DFT results

PBEsol+DMFT predicts that CsCl-type CoSi (space group Pm-3m) (+1% uniaxial strain along [001], other dimensions held) has a largest persistent d-electron local moment in the paramagnet of 0.259 μ_B, a maximum instantaneous local moment of a d shell of 1.315 μ_B and a mass enhancement m*/m of 1.449.